Computed values

amorphous InGaZnO_x (In/Ga/Zn molar ratio 1/4/1), O atom (bonded to 1 In and 2 Ga; 2.89 Å from the defect) at an O vacancy holding two H (charge +2; as one H on metal and a hydroxyl; the missing O was bonded to 1 In, 1 Ga and 1 Zn; nearest metals Ga at 2.0 Å, In at 2.2 Å, Zn at 2.2 Å, Ga at 3.2 Å and Ga at 3.8 Å) by r2SCAN (remark: not checked against measurements; a learned potential made the glass; without the cell's charged background, about 0.2 eV higher per unit of positive charge; with the core hole its sign may differ) => initial-state O 1s binding-energy shift (relative to its element's mean in the defect-free film) -0.03 eV, initial-state O 1s binding-energy shift (relative to the same atom without the defect) 0.13 eV